## reactant complex of the gas-phase ligand exchange Si(CH3)3(N(CH3)2) + AlCl3 → SiCl(CH3)2(N(CH3)2) + Al(CH3)Cl2, singlet
PW6B95-D3(BJ)//ωB97X-D3(BJ) results
remark: not checked against measurements
enthalpy relative to the separated reactants at 298 K: -171.4 kJ mol⁻¹

## AlCl3···SiF2 reactant complex on the gas-phase insertion pathway to Al(SiClF2)Cl2, singlet
r²SCAN-D4//ωB97X-D3(BJ) results
remark: not checked against measurements
enthalpy relative to the separated reactants at 298 K: -90.0 kJ mol⁻¹

## intermediate in the gas-phase ligand-exchange reaction CuCl + AlH3 → CuH + AlH2Cl, singlet, with both the old and the new bonds, off the path
r²SCAN-D4//ωB97X-D3(BJ) results
remark: not checked against measurements
enthalpy relative to the separated reactants at 298 K: -199.0 kJ mol⁻¹

## the product complex of the gas-phase reaction WF6 + Si(OH)(CH3)(OSiH3)2 → W(OSi(CH3)(OSiH3)2)F5 + HF, singlet; second reactant: a molecular model of a silanol beside a methyl; surface modeled: a low-k organosilicate
PBE0-D3(BJ)//ωB97X-D3(BJ) results
remark: not checked against measurements
enthalpy relative to the separated reactants at 298 K: -51.1 kJ mol⁻¹

## product complex of the gas-phase protolysis CoCp(CO)2 + HCOOH → Co(HCOO)(CO)2 + CpH, singlet
PW6B95-D3(BJ)//ωB97X-D3(BJ) results
remark: not checked against measurements
enthalpy relative to the separated reactants at 298 K: 61.3 kJ mol⁻¹

## ZrCl3I···AlClI2 product complex formed by gas-phase ligand exchange between ZrCl4 and AlI3, singlet
PW6B95-D3(BJ)//ωB97X-D3(BJ) results
remark: not checked against measurements
enthalpy relative to the separated reactants at 298 K: -101.5 kJ mol⁻¹

## the reactant complex of the gas-phase reaction Si(OCH3)3(CH2CH2CH3) + cyclo[NHSiH2NHSiH2] → Si(OCH3)2(CH2CH2CH3)(cyclo[NSiH2NHSiH2]) + CH3OH, singlet; second reactant: a molecular model of a silazane ring of two Si; surface modeled: silicon nitride
ωB97M-V//ωB97X-D3(BJ) results
remark: not checked against measurements; a structure keeps a stray imaginary mode
enthalpy relative to the separated reactants at 298 K: -30.5 kJ mol⁻¹

## the reactant complex of the gas-phase reaction Si(CH3)2(N(CH3)2)2 + HOSiH2OSiH2OH → Si(CH3)2(N(CH3)2)(OSiH2OSiH2OH) + HN(CH3)2, singlet; second reactant: a molecular model of a pair of neighbouring silanols; surface modeled: silica
ωB97M-V//ωB97X-D3(BJ) results
remark: not checked against measurements
enthalpy relative to the separated reactants at 298 K: -61.1 kJ mol⁻¹

## intermediate in the gas-phase ligand-exchange reaction AlH(CH3)2 + Zn(C2H5)2 → Al(C2H5)(CH3)2 + ZnH(C2H5), singlet, with both the old and the new bonds
PBE0-D3(BJ)//ωB97X-D3(BJ) results
remark: not checked against measurements
enthalpy relative to the separated reactants at 298 K: -93.4 kJ mol⁻¹

## pre-reaction adduct for gas-phase formation of Mo(CH3)Cl4 and SiCl(OSiH3)3 from MoCl5 and Si(CH3)(OSiH3)3, doublet; second reactant: a molecular model of a methyl; surface modeled: a low-k organosilicate
PBE0-D3(BJ)//ωB97X-D3(BJ) results
remark: not checked against measurements
enthalpy relative to the separated reactants at 298 K: -38.4 kJ mol⁻¹

## the reactant complex of the gas-phase reaction Al(CH3CH(CH3)O)(CH3)2 + SiF(OSiH3)3 → Al(CH3)2F + Si(OSiH3)3(OCH(CH3)2), singlet; second reactant: a molecular model of a fluoride; surface modeled: silica
PW6B95-D3(BJ)//ωB97X-D3(BJ) results
remark: not checked against measurements
enthalpy relative to the separated reactants at 298 K: -123.3 kJ mol⁻¹

## intermediate in the gas-phase ligand-exchange reaction MoO2Br2 + BH3 → MoH(O)2Br + BH2Br, singlet, with both the old and the new bonds
ωB97M-V//ωB97X-D3(BJ) results
remark: not checked against measurements
enthalpy relative to the separated reactants at 298 K: -45.3 kJ mol⁻¹

## the product complex of the gas-phase ligand exchange TiBr4 + AlCl3 → TiBr3Cl + AlBrCl2, singlet
r²SCAN-D4//ωB97X-D3(BJ) results
remark: not checked against measurements
enthalpy relative to the separated reactants at 298 K: -49.1 kJ mol⁻¹

## gas-phase MoO2Cl2 + HCHO → Mo(HCOO)(OH)Cl2 addition intermediate, singlet, whose only reacting bonds are the old H-C and the new C-O
ωB97M-V//ωB97X-D3(BJ) results
remark: not checked against measurements
enthalpy relative to the separated reactants at 298 K: 10.7 kJ mol⁻¹

## intermediate species in the vapor-phase oxidative addition Co(CO)2(NO) + Si2H6 → Co(SiH3)2(CO)2(NO), singlet, with both the old and the new bonds
r²SCAN-D4//ωB97X-D3(BJ) results
remark: not checked against measurements; spin-contaminated
enthalpy relative to the separated reactants at 298 K: -100.6 kJ mol⁻¹

## pre-reactive complex in the gas-phase reaction of MoOF4 with Si(OH)(OSiH3)3 to form MoO(OSi(OSiH3)3)F3 and HF, singlet; second reactant: a molecular model of a lone silanol; surface modeled: silica
PW6B95-D3(BJ)//ωB97X-D3(BJ) results
remark: not checked against measurements
enthalpy relative to the separated reactants at 298 K: -77.7 kJ mol⁻¹

## reactant complex (RC) of the protolysis HfF4(g) + N2H4(g) → Hf(NH2NH)F3(g) + HF(g), singlet
PBE0-D3(BJ)//ωB97X-D3(BJ) results
remark: not checked against measurements
enthalpy relative to the separated reactants at 298 K: -101.9 kJ mol⁻¹

## intermediate in the gas-phase ligand-exchange reaction Nb(CH3O)5 + Al(CH3)3 → Nb(CH3O)4(CH3) + Al(CH3O)(CH3)2, singlet, with both the old and the new bonds
PBE0-D3(BJ)//ωB97X-D3(BJ) results
remark: not checked against measurements
enthalpy relative to the separated reactants at 298 K: -117.0 kJ mol⁻¹

## reactant complex of the gas-phase abstraction CuCl + CH3 → Cu + CH3Cl, doublet
ωB97M-V//ωB97X-D3(BJ) results
remark: not checked against measurements
enthalpy relative to the separated reactants at 298 K: -111.8 kJ mol⁻¹

## pre-reactive complex of the abstraction WOF4 + CH3 → WOF3 + CH3F in the gas phase, doublet
PBE0-D3(BJ)//ωB97X-D3(BJ) results
remark: not checked against measurements; strong spin-orbit coupling is left out
enthalpy relative to the separated reactants at 298 K: -26.0 kJ mol⁻¹

## the reactant complex of the gas-phase oxidative addition Ni(CO)3 + CH3CH2I → Ni(C2H5)I(CO)3, singlet
PW6B95-D3(BJ)//ωB97X-D3(BJ) (ωB97X-V for some structures) results
remark: not checked against measurements
enthalpy relative to the separated reactants at 298 K: -40.8 kJ mol⁻¹

## the reactant complex of the gas-phase addition MoO2Cl2 + HCHO → Mo(HCOO)(OH)Cl2, singlet
r²SCAN-D4//ωB97X-D3(BJ) results
remark: not checked against measurements
enthalpy relative to the separated reactants at 298 K: -32.4 kJ mol⁻¹

## the product complex of the gas-phase protolysis Co(acac)2 + HCl → Co(acac)Cl + Hacac, quartet; Hacac: acetylacetone (enol), acac: acetylacetonate
PW6B95-D3(BJ)//ωB97X-D3(BJ) results
remark: not checked against measurements
enthalpy relative to the separated reactants at 298 K: -52.1 kJ mol⁻¹

## NbHCl4···AlH2Cl product complex formed by gas-phase ligand exchange between NbCl5 and AlH3, singlet
r²SCAN-D4//ωB97X-D3(BJ) results
remark: not checked against measurements
enthalpy relative to the separated reactants at 298 K: -161.9 kJ mol⁻¹

## reactant-side complex (gas-phase silylation, TaBr5 + Si2H6 → Ta(SiH3)Br4 + SiH3Br), singlet
ωB97M-V//ωB97X-D3(BJ) results
remark: not checked against measurements
enthalpy relative to the separated reactants at 298 K: -20.5 kJ mol⁻¹

## reactant complex of the gas-phase protolysis Si(CH3)3(N(CH3)2) + HCOOH → Si(CH3)3(OCHO) + HN(CH3)2, singlet
ωB97M-V//ωB97X-D3(BJ) results
remark: not checked against measurements
enthalpy relative to the separated reactants at 298 K: -48.2 kJ mol⁻¹

## exit-channel complex of the gas-phase TaCl5 + SiH3 → TaCl4 + SiH3Cl abstraction, doublet
PW6B95-D3(BJ)//ωB97X-D3(BJ) results
remark: not checked against measurements; strong spin-orbit coupling is left out
enthalpy relative to the separated reactants at 298 K: -121.0 kJ mol⁻¹

## pre-reactive complex of the abstraction RhH(CO)4 + CH3 → Rh(CO)4 + CH4 in the gas phase, doublet
ωB97M-V//ωB97X-D3(BJ) results
remark: not checked against measurements
enthalpy relative to the separated reactants at 298 K: 0.5 kJ mol⁻¹

## association complex formed by AlCl3 and SiH2I2 in the gas phase before they exchange ligands to yield AlCl2I and SiH2ClI, singlet
PW6B95-D3(BJ)//ωB97X-D3(BJ) results
remark: not checked against measurements
enthalpy relative to the separated reactants at 298 K: -50.2 kJ mol⁻¹

## reactant complex (RC) of the protolysis Ga(CH3)3(g) + HCOOH(g) → Ga(HCOO)(CH3)2(g) + CH4(g), singlet
r²SCAN-D4//ωB97X-D3(BJ) results
remark: not checked against measurements
enthalpy relative to the separated reactants at 298 K: -55.0 kJ mol⁻¹

## product complex of the gas-phase ligand exchange Rh(CH2CHCH2)(CO)2 + SiH3N(CH3)2 → Rh(N(CH3)2)(CO)2 + SiH3CH2CHCH2, singlet
PBE0-D3(BJ)//ωB97X-D3(BJ) results
remark: not checked against measurements
enthalpy relative to the separated reactants at 298 K: 85.3 kJ mol⁻¹

## reactant complex of the gas-phase oxidative addition Ir(MeCp) + H2O → IrH(MeCp)(OH), triplet
ωB97M-V//ωB97X-D3(BJ) results
remark: not checked against measurements; strong spin-orbit coupling is left out
enthalpy relative to the separated reactants at 298 K: -89.4 kJ mol⁻¹